DFT results

* Sc₂SbS (space group R3m, #160), (112̄0)-oriented surface, 5.6 Å thick film: HSEsol density of states within about 0.2 eV of the Fermi level 0.490 states/eV per atom
* ZrMg₂O₄ (space group C2/m, #12), (010)-oriented surface, 5.0 Å thick film: HISS+SOC ionization potential 5.2 eV